DFT results

amorphous HfO$_{2}$ surface with F at an areal density of 6.7 atoms/nm², surface Hf atom (bonded to 3 O and 3 F, and to S of the adsorbate; 2.7 Å below the adsorbate-free surface's top heavy atom) beside intact adsorbed H2S, surface concentration Γ = 0.84 nm⁻² | PBEsol ΔSCF on r²SCAN+rVV10 geometries (remark: its lab check passed, but had no case like this; one small patch, and a learned potential made the glass; the surface is metastable, as it has a lower form; less sure for a transition metal in a compound) | Hf 4f7/2 core-level shift with respect to the substrate line 0.64 eV